YTiNi [P4/nmm] / GGA-PBEsol / cell volume per atom: 18.8 Å^3/atom
scandium tin nitride (Sc7Sn3N2) [I4/mmm, no. 139] / r2SCAN, for the best-conducting or the mean polarisation (remark: above a zero of ε1 at 0.54 eV that is too damped to count) / lowest plasmon energy ħω_p (highest-conductivity or averaged polarization): 14.76 eV
gadolinium cobalt boride (GdCo12B6) [R-3m, no. 166] / r²SCAN / total magnetic moment per atom: 0.13 Bohr magnetons per atom; vs lab value: saturation moment per atom 0.0884 μB
scandium germanide (Sc5Ge4) [Pnma, no. 62], (0 1 0) slab / r²SCAN / surface formation energy: 1.22 J m-2
Sc2AlSi2 [P4/mbm] / r2SCAN+rVV10 / cell volume per atom: 17.2 Å^3/atom
copper scandium selenide (CuScSe2) [C2/m, no. 12] / r²SCAN / crystallographic density Dx: 5.33 g/cc / energy relative to competing phases: -2 meV per atom / cohesion energy: 4.54 eV per atom; vs lab value: CuScSe2 (trigonal, P-3): density 5.39 g/cm³ (X-ray)
CdHfO3 [Pnma] / DD-RSH-CAM with spin-orbit coupling / theoretical DD-RSH-CAM minimum direct gap minus fundamental gap: 0.00 eV
hafnium titanium nitride (HfTi2N) [C2/m, no. 12] / r²SCAN / total magnetic moment per atom: 0.00 Bohr magnetons per atom